DFT results

Q: What does r2SCAN give for Y2MgPd2 (P4/mbm)?
A: The electric field gradient (EFG) V_zz at palladium nuclei is 7.67 ×10²¹ V/m², the Pd quadrupolar asymmetry parameter η_Q is 0.45, the Pd quadrupolar coupling constant C_Q (absolute value) is 122 MHz and the position of the highest-frequency peak in the palladium NQR spectrum is 35.4 MHz.